First-principles data

[r2SCAN+rVV10] BaZnO2 [P3121], (01-12) surface: surface energy per unit area = 1.0 J/m^2
[DFT (r2SCAN)] CaAl2S4 [Fddd], (012) surface: surface energy per unit area = 0.5 J/m^2
[r2SCAN+rVV10] CuTlPSe3 [#14], (100) face: surface energy per unit area = 0.2 J/m^2
[DFT (r2SCAN)] cubic Mo4GaSe8, (511) face: surface energy per unit area = 0.5 J/m^2